Calculated properties

* Ba2CuO3 (Immm, no. 71): SCAN density of electronic states g(E) within roughly 0.2 eV on either side of the Fermi level 0.114 states/eV per atom
* VMnIrAu (Pmmm, no. 47): PBEsol (remark: doubtful) density of electronic states g(E) within roughly 0.2 eV on either side of the Fermi level 0.575 states/eV per atom, average electron speed at the Fermi level 3.411 10⁵ m/s, spin polarization near the Fermi level -56.91 %, maximum spin magnetic moment on a single atom 2.934 Bohr magnetons, MAE (positive for easy axis) -0.435 meV/atom, magnetocrystalline anisotropy energy density (positive for an easy axis) -4.997 MJ/m³
* Au2SnSb (P4/mmm, no. 123), +1.6% uniaxial deformation along [110], cell otherwise fixed: revTPSS density of electronic states g(E) within roughly 0.2 eV on either side of the Fermi level 0.449 states/eV per atom, average electron speed at the Fermi level 11.27 10⁵ m/s, strain energy 3.081 meV/atom, uniaxial tensile stress (negative in compression) 2.927 GPa
* Lu4Pd5In (P4/mmm, no. 123), in the unit cell of Sc4Pd5In: r2SCAN+SOC density of electronic states g(E) within roughly 0.2 eV on either side of the Fermi level 0.514 states/eV per atom